Relaxed structures from a DFT study of Zr on Si's site at the 30° Shockley partial in Si (Fd-3m)

They can include metastable forms and reference structures, such as a clean host or a free molecule. Learned potentials proposed many of the starting structures, and made any amorphous part.

The defect in the dipole's cell (Si575Zr, charge -2), relaxed in r2SCAN:
576
Lattice="20.5541 -18.8822 0.9265 19.5229 18.8822 -0.7957 0 0 15.3992" pbc="T T T"
Si 11.991 9.025 -0.318
Si 27.569 9.815 -0.269
Si 16.497 5.886 -0.157
Si 25.382 6.666 -0.174
Si 25.362 9.015 -0.187
Si 14.226 9.819 -0.215
Si 14.245 12.19 -0.208
Si 16.552 3.531 -0.085
Si 23.226 3.526 -0.066
Si 23.17 5.879 -0.127
Si 18.721 6.667 -0.128
Si 18.702 9.024 -0.149
Si 20.927 9.805 -0.142
Si 20.936 12.162 -0.118
Si 23.157 12.946 -0.139
Si 16.49 12.961 -0.136
Si 16.543 15.322 -0.075
Si 23.194 15.303 -0.076
Si 21.017 2.739 -0.044
Si 18.789 16.108 -0.037
Si 12.386 -0.415 0.147
Si 18.921 -0.399 0.086
Si 14.557 0.387 0.076
Si 21.127 0.385 0.068
Si 19.056 -2.752 0.191
Si 12.429 -2.782 0.271
Si 25.748 -2.759 0.278
Si 28.085 -6.678 0.417
Si 10.291 -6.038 0.435
Si 10.289 -3.729 0.437
Si 30.323 -5.863 0.523
Si 30.322 -3.483 0.475
Si 8.05 -6.733 0.55
Si 5.879 -2.776 0.666
Si 32.585 -2.705 0.799
Si 5.96 -0.396 0.84
Si 3.797 0.406 0.924
Si 39.521 -0.404 1.031
Si 37.317 0.397 1.056
Si 32.784 -0.347 1.193
Si 4.07 2.76 1.155
Si 6.339 3.524 1.243
Si 6.383 5.888 1.322
Si 33.11 3.611 1.415
Si 33.132 5.949 1.473
Si 8.632 6.641 1.522
Si 28.679 6.76 1.643
Si 10.879 9.829 1.586
Si 9.192 -0.626 1.718
Si 10.956 2.69 1.681
Si 30.899 2.892 1.684
Si 13.137 5.875 1.68
Si 26.496 5.901 1.748
Si 15.353 9.03 1.721
Si 28.679 9.086 1.65
Si 24.251 9.798 1.746
Si 13.179 3.513 1.765
Si 26.538 3.546 1.805
Si 19.839 5.881 1.806
Si 15.366 6.668 1.752
Si 22.056 6.663 1.798
Si 22.034 9.016 1.78
Si 17.586 9.81 1.771
Si 24.252 12.147 1.769
Si 17.602 12.17 1.79
Si 19.833 12.952 1.814
Si 17.679 2.743 1.864
Si 24.339 2.746 1.867
Si 19.895 3.527 1.87
Si 19.884 15.31 1.878
Si 22.112 16.103 1.871
Si 15.603 -0.402 2.048
Si 22.246 -0.404 2.003
Si 28.805 -0.384 1.984
Si 11.253 0.364 2.044
Si 17.808 0.391 2.01
Si 24.438 0.391 1.98
Si 17.96 -16.12 2.075
Si 20.188 -15.325 2.066
Si 20.242 -12.968 2.146
Si 20.179 -3.54 2.127
Si 15.734 -2.755 2.138
Si 22.394 -2.757 2.137
Si 15.822 -12.158 2.196
Si 22.472 -12.184 2.168
Si 15.825 -9.81 2.229
Si 22.49 -9.825 2.202
Si 18.041 -9.029 2.195
Si 18.019 -6.676 2.187
Si 24.71 -6.686 2.235
Si 13.576 -5.904 2.248
Si 20.236 -5.894 2.181
Si 13.535 -3.552 2.199
Si 26.897 -3.535 2.239
Si 30.87 0.619 2.249
Si 24.723 -9.047 2.253
Si 26.941 -5.898 2.314
Si 9.173 -2.887 2.328
Si 29.121 -2.713 2.321
Si 29.203 -9.861 2.409
Si 11.388 -9.059 2.351
Si 11.379 -6.722 2.374
Si 31.45 -6.676 2.473
Si 6.942 -5.959 2.495
Si 6.963 -3.62 2.542
Si 33.695 -5.904 2.642
Si 33.736 -3.537 2.701
Si 7.259 0.36 2.695
Si 36.006 -2.773 2.791
Si 2.723 -0.409 2.835
Si 0.534 0.397 2.868
Si 36.279 -0.415 2.991
Si 34.11 0.388 3.041
Si 7.484 2.7 3.152
Si 34.198 2.765 3.283
Si 32.027 6.718 3.419
Si 9.754 3.428 3.539
Si 9.757 5.818 3.479
Si 11.994 9.02 3.535
Si 29.788 3.723 3.575
Si 29.785 6.033 3.555
Si 11.992 6.642 3.581
Si 14.231 9.808 3.636
Si 27.57 9.833 3.596
Si 14.254 12.175 3.649
Si 14.321 2.733 3.732
Si 27.649 2.769 3.729
Si 16.492 5.885 3.696
Si 23.172 5.886 3.725
Si 18.719 6.667 3.724
Si 25.382 6.68 3.677
Si 18.702 9.025 3.701
Si 25.362 9.029 3.665
Si 20.927 9.807 3.709
Si 20.94 12.165 3.731
Si 23.164 12.948 3.71
Si 16.495 12.951 3.72
Si 21.02 2.743 3.807
Si 16.546 3.527 3.77
Si 23.226 3.533 3.786
Si 16.551 15.309 3.786
Si 23.212 15.306 3.771
Si 18.792 16.103 3.818
Si 18.945 -0.397 3.934
Si 25.515 -0.401 3.934
Si 21.141 0.391 3.919
Si 27.687 0.401 3.88
Si 21.283 -16.119 3.979
Si 16.884 -15.316 4.026
Si 23.524 -15.326 4.014
Si 19.06 -2.751 4.041
Si 14.45 0.385 3.958
Si 16.92 -12.96 4.102
Si 23.582 -12.967 4.094
Si 19.14 -12.175 4.08
Si 19.15 -9.819 4.115
Si 21.374 -9.037 4.124
Si 21.355 -6.68 4.114
Si 16.908 -5.894 4.113
Si 23.58 -5.901 4.145
Si 16.853 -3.542 4.063
Si 23.526 -3.545 4.082
Si 12.423 -2.775 4.13
Si 25.744 -2.748 4.126
Si 12.236 -0.43 4.053
Si 25.824 -12.193 4.164
Si 12.51 -9.832 4.244
Si 25.849 -9.826 4.19
Si 14.716 -9.03 4.164
Si 14.697 -6.681 4.16
Si 28.088 -9.044 4.306
Si 28.093 -6.665 4.262
Si 10.246 -5.911 4.295
Si 10.23 -3.551 4.303
Si 30.34 -3.455 4.299
Si 8.041 -6.709 4.413
Si 30.331 -5.845 4.357
Si 5.918 -2.798 4.51
Si 32.631 -2.739 4.627
Si 6.132 -0.435 4.632
Si 3.923 0.388 4.732
Si 30.933 0.613 4.72
Si 32.998 -0.405 4.945
Si 39.524 -0.411 4.913
Si 37.346 0.396 4.952
Si 4.088 2.751 4.996
Si 6.351 3.514 5.077
Si 33.139 3.611 5.237
Si 6.391 5.883 5.163
Si 33.144 5.949 5.315
Si 30.939 2.864 5.395
Si 8.636 6.642 5.366
Si 10.877 9.839 5.432
Si 10.927 2.676 5.547
Si 13.127 5.865 5.535
Si 28.688 6.737 5.508
Si 28.684 9.07 5.507
Si 13.162 3.498 5.62
Si 26.535 3.553 5.647
Si 26.494 5.905 5.597
Si 15.36 6.662 5.605
Si 15.351 9.026 5.577
Si 22.032 9.018 5.633
Si 17.586 9.806 5.624
Si 24.248 9.797 5.602
Si 24.246 12.146 5.627
Si 17.605 12.166 5.646
Si 28.989 -0.353 5.722
Si 17.686 2.746 5.714
Si 24.34 2.746 5.718
Si 19.902 3.529 5.724
Si 19.841 5.883 5.657
Si 22.058 6.665 5.65
Si 19.837 12.952 5.665
Si 19.891 15.309 5.73
Si 22.121 16.105 5.716
Si 17.828 0.394 5.841
Si 24.433 0.392 5.849
Si 17.971 -16.118 5.928
Si 20.194 -15.319 5.919
Si 15.634 -0.403 5.859
Si 22.241 -0.403 5.867
Si 20.244 -12.962 5.997
Si 15.831 -12.156 6.042
Si 22.473 -12.176 6.019
Si 18.044 -9.027 6.046
Si 18.02 -6.675 6.041
Si 20.237 -5.893 6.033
Si 13.54 -3.557 6.048
Si 20.18 -3.539 5.978
Si 15.738 -2.756 5.981
Si 22.396 -2.756 5.988
Si 11.099 0.346 5.994
Si 15.828 -9.807 6.078
Si 22.494 -9.816 6.052
Si 24.728 -9.036 6.103
Si 24.721 -6.673 6.083
Si 13.581 -5.909 6.09
Si 26.922 -3.511 6.079
Si 11.389 -9.065 6.173
Si 11.382 -6.729 6.174
Si 26.955 -5.879 6.159
Si 29.158 -2.687 6.153
Si 29.205 -9.858 6.255
Si 31.446 -6.661 6.319
Si 9.145 -2.873 6.308
Si 6.933 -5.956 6.362
Si 6.943 -3.62 6.428
Si 33.698 -5.914 6.494
Si 33.746 -3.553 6.557
Si 36.008 -2.774 6.646
Si 2.78 -0.407 6.645
Si 7.093 0.39 6.649
Si 0.588 0.396 6.7
Si 36.243 -0.412 6.857
Si 34.068 0.41 6.891
Si 9.146 -0.62 6.963
Si 7.453 2.72 7.022
Si 34.193 2.769 7.126
Si 9.749 5.826 7.333
Si 32.034 6.718 7.262
Si 9.737 3.439 7.395
Si 29.844 3.578 7.386
Si 29.827 5.927 7.382
Si 11.986 6.648 7.43
Si 11.99 9.028 7.383
Si 27.569 9.817 7.444
Si 16.496 5.889 7.546
Si 25.384 6.668 7.532
Si 25.361 9.017 7.518
Si 14.229 9.814 7.491
Si 14.25 12.183 7.51
Si 27.826 0.432 7.647
Si 14.333 2.733 7.577
Si 27.662 2.775 7.561
Si 16.551 3.533 7.618
Si 23.237 3.53 7.642
Si 23.173 5.882 7.578
Si 18.721 6.669 7.575
Si 18.701 9.026 7.555
Si 20.925 9.807 7.562
Si 20.934 12.164 7.587
Si 23.154 12.948 7.565
Si 16.494 12.955 7.572
Si 16.551 15.314 7.644
Si 23.191 15.304 7.629
Si 25.621 -0.393 7.741
Si 21.026 2.741 7.662
Si 18.796 16.107 7.669
Si 21.293 -16.118 7.827
Si 12.383 -0.415 7.848
Si 18.925 -0.398 7.795
Si 14.554 0.387 7.779
Si 21.132 0.387 7.78
Si 16.884 -15.318 7.874
Si 23.534 -15.327 7.856
Si 23.587 -12.968 7.938
Si 19.141 -12.174 7.931
Si 16.849 -3.539 7.915
Si 23.54 -3.536 7.927
Si 19.057 -2.751 7.893
Si 16.92 -12.961 7.95
Si 25.83 -12.197 8.008
Si 19.153 -9.817 7.965
Si 25.852 -9.828 8.037
Si 14.713 -9.033 8.014
Si 21.377 -9.033 7.974
Si 14.689 -6.684 8.012
Si 21.363 -6.676 7.962
Si 16.901 -5.893 7.965
Si 23.589 -5.894 7.993
Si 12.428 -2.781 7.972
Si 25.765 -2.742 7.968
Si 12.498 -9.818 8.091
Si 28.094 -6.663 8.11
Si 10.289 -6.035 8.137
Si 10.287 -3.727 8.138
Si 30.336 -3.441 8.15
Si 28.09 -9.043 8.153
Si 30.329 -5.836 8.21
Si 8.05 -6.731 8.26
Si 5.876 -2.773 8.371
Si 32.628 -2.758 8.477
Si 5.953 -0.393 8.546
Si 3.788 0.407 8.632
Si 39.554 -0.407 8.749
Si 33.018 -0.436 8.788
Si 37.365 0.395 8.793
Si 4.067 2.761 8.858
Si 6.337 3.525 8.943
Si 6.381 5.89 9.022
Si 33.148 3.591 9.096
Si 33.145 5.934 9.157
Si 8.63 6.645 9.22
Si 31.014 0.508 9.342
Si 30.952 2.827 9.296
Si 28.711 6.7 9.324
Si 28.695 9.045 9.343
Si 10.875 9.841 9.282
Si 9.188 -0.625 9.419
Si 10.953 2.691 9.381
Si 13.135 5.878 9.38
Si 26.511 5.891 9.448
Si 15.351 9.033 9.43
Si 24.251 9.797 9.45
Si 13.177 3.515 9.464
Si 26.574 3.538 9.504
Si 19.84 5.881 9.508
Si 15.364 6.67 9.455
Si 22.058 6.663 9.501
Si 22.034 9.016 9.483
Si 17.584 9.812 9.476
Si 24.252 12.146 9.471
Si 17.599 12.172 9.502
Si 19.83 12.954 9.52
Si 28.885 -0.397 9.601
Si 17.681 2.743 9.564
Si 24.368 2.744 9.57
Si 19.898 3.527 9.571
Si 19.881 15.311 9.589
Si 22.109 16.105 9.577
Si 15.603 -0.403 9.749
Si 22.289 -0.402 9.699
Si 11.249 0.365 9.744
Si 17.807 0.391 9.713
Si 24.501 0.393 9.665
Si 17.968 -16.118 9.779
Si 20.193 -15.322 9.767
Si 20.246 -12.965 9.845
Si 20.188 -3.536 9.825
Si 15.733 -2.756 9.838
Si 22.407 -2.755 9.835
Si 15.83 -12.161 9.892
Si 22.476 -12.181 9.867
Si 15.828 -9.812 9.926
Si 22.494 -9.821 9.901
Si 18.044 -9.028 9.893
Si 18.023 -6.675 9.886
Si 24.718 -6.68 9.932
Si 13.576 -5.907 9.946
Si 20.241 -5.892 9.88
Si 13.534 -3.555 9.898
Si 26.914 -3.53 9.927
Si 11.391 -9.065 10.045
Si 24.727 -9.043 9.951
Si 26.95 -5.894 10.011
Si 9.172 -2.885 10.029
Si 29.145 -2.719 10.028
Si 29.202 -9.856 10.106
Si 11.379 -6.727 10.071
Si 31.444 -6.659 10.172
Si 6.941 -5.958 10.2
Si 6.962 -3.619 10.245
Si 33.69 -5.892 10.353
Si 33.723 -3.525 10.433
Si 7.257 0.363 10.396
Si 35.997 -2.762 10.497
Si 2.716 -0.408 10.551
Si 0.524 0.396 10.597
Si 36.26 -0.403 10.703
Si 34.072 0.368 10.781
Si 7.482 2.703 10.852
Si 34.195 2.75 10.987
Si 32.052 6.706 11.11
Si 9.753 3.43 11.238
Si 9.755 5.821 11.178
Si 11.989 9.028 11.234
Si 29.858 3.658 11.287
Si 29.821 5.983 11.25
Si 11.989 6.648 11.279
Si 14.225 9.82 11.343
Si 27.581 9.809 11.285
Si 14.32 2.733 11.429
Si 27.672 2.748 11.445
Si 16.491 5.884 11.396
Si 23.18 5.88 11.423
Si 18.718 6.666 11.423
Si 25.392 6.668 11.376
Si 18.701 9.024 11.403
Si 25.368 9.019 11.363
Si 20.926 9.807 11.41
Si 14.241 12.191 11.362
Si 20.94 12.165 11.433
Si 23.164 12.949 11.411
Si 16.484 12.963 11.426
Si 21.028 2.74 11.504
Si 16.545 3.526 11.468
Si 23.238 3.526 11.483
Si 16.532 15.324 11.497
Si 23.213 15.307 11.473
Si 18.777 16.107 11.525
Si 18.959 -0.399 11.628
Si 25.551 -0.437 11.637
Si 21.163 0.388 11.611
Si 27.726 0.363 11.601
Si 21.276 -16.119 11.686
Si 16.876 -15.316 11.727
Si 23.519 -15.326 11.717
Si 19.064 -2.752 11.739
Si 14.447 0.384 11.656
Si 16.921 -12.959 11.802
Si 23.579 -12.968 11.795
Si 19.141 -12.175 11.779
Si 19.152 -9.817 11.815
Si 21.375 -9.037 11.823
Si 21.358 -6.68 11.812
Si 16.909 -5.895 11.812
Si 23.585 -5.905 11.843
Si 16.856 -3.543 11.761
Si 23.533 -3.548 11.78
Si 12.422 -2.777 11.828
Si 25.766 -2.781 11.833
Si 12.235 -0.432 11.752
Zr 30.302 0.959 11.841
Si 25.821 -12.195 11.864
Si 12.51 -9.841 11.938
Si 25.846 -9.828 11.89
Si 14.718 -9.034 11.862
Si 14.698 -6.684 11.858
Si 28.085 -9.047 12.006
Si 28.087 -6.671 11.963
Si 10.247 -5.916 11.993
Si 10.23 -3.555 12.001
Si 30.331 -3.46 12.023
Si 8.047 -6.726 12.106
Si 30.319 -5.844 12.062
Si 5.918 -2.795 12.211
Si 32.582 -2.647 12.319
Si 6.134 -0.433 12.334
Si 3.925 0.388 12.437
Si 32.656 -0.259 12.549
Si 39.476 -0.407 12.637
Si 37.278 0.394 12.688
Si 4.087 2.752 12.698
Si 6.351 3.515 12.777
Si 33.167 3.667 12.941
Si 6.39 5.883 12.863
Si 33.17 5.986 13.021
Si 8.635 6.643 13.066
Si 10.875 9.84 13.134
Si 10.927 2.676 13.246
Si 13.126 5.866 13.233
Si 28.701 6.701 13.207
Si 28.692 9.044 13.195
Si 31.003 2.961 13.292
Si 13.162 3.5 13.318
Si 26.501 5.887 13.297
Si 15.359 6.662 13.304
Si 22.059 6.661 13.345
Si 15.349 9.026 13.275
Si 22.035 9.014 13.329
Si 17.583 9.808 13.322
Si 24.251 9.794 13.297
Si 24.249 12.143 13.323
Si 17.602 12.168 13.343
Si 17.685 2.743 13.409
Si 24.347 2.74 13.416
Si 19.901 3.526 13.416
Si 26.548 3.533 13.361
Si 19.841 5.88 13.354
Si 19.834 12.953 13.364
Si 19.888 15.311 13.427
Si 22.118 16.105 13.415
Si 17.831 0.391 13.532
Si 17.948 -16.12 13.637
Si 20.177 -15.324 13.624
Si 15.635 -0.404 13.554
Si 22.258 -0.406 13.558
Si 24.458 0.388 13.551
Si 20.235 -12.967 13.699
Si 22.465 -12.183 13.72
Si 15.849 -12.129 13.743
Si 18.052 -9.016 13.745
Si 18.025 -6.667 13.74
Si 20.242 -5.889 13.732
Si 13.541 -3.56 13.746
Si 20.184 -3.536 13.676
Si 15.738 -2.757 13.678
Si 22.401 -2.758 13.686
Si 29.063 -0.418 13.672
Si 11.101 0.346 13.692
Si 15.839 -9.789 13.779
Si 22.486 -9.825 13.753
Si 24.719 -9.05 13.804
Si 24.709 -6.692 13.785
Si 13.581 -5.912 13.788
Si 26.905 -3.554 13.798
Si 11.391 -9.074 13.87
Si 11.383 -6.736 13.871
Si 26.939 -5.911 13.865
Si 29.13 -2.754 13.9
Si 29.203 -9.858 13.955
Si 31.437 -6.662 14.02
Si 9.148 -2.875 14.006
Si 6.936 -5.961 14.052
Si 6.946 -3.624 14.122
Si 33.673 -5.869 14.195
Si 33.697 -3.49 14.25
Si 35.966 -2.749 14.347
Si 2.773 -0.407 14.345
Si 7.101 0.391 14.346
Si 0.578 0.395 14.399
Si 36.061 -0.377 14.567
Si 33.815 0.428 14.575
Si 9.151 -0.622 14.661
Si 7.456 2.72 14.721
Si 34.146 2.772 14.845
Si 9.75 5.826 15.032
Si 32.029 6.724 14.969
Si 9.74 3.439 15.094
Si 29.807 5.969 15.134
Si 11.988 6.647 15.13
Si 29.809 3.638 15.167
Si 14.333 2.732 15.275
Si 27.651 2.753 15.286
Si 27.756 0.395 15.414
Si 21.288 -16.12 15.526
Si 25.571 -0.41 15.486
Si 16.853 -15.324 15.582
Si 23.53 -15.329 15.556
Si 23.583 -12.971 15.639
Si 19.132 -12.179 15.633
Si 16.848 -3.538 15.613
Si 23.527 -3.547 15.632
Si 16.909 -12.964 15.654
Si 25.827 -12.202 15.709
Si 19.148 -9.821 15.666
Si 25.847 -9.835 15.738
Si 14.713 -9.029 15.715
Si 21.372 -9.039 15.675
Si 14.689 -6.681 15.713
Si 21.356 -6.682 15.664
Si 16.901 -5.891 15.664
Si 23.581 -5.904 15.695
Si 12.497 -9.814 15.796
Si 28.085 -9.053 15.857
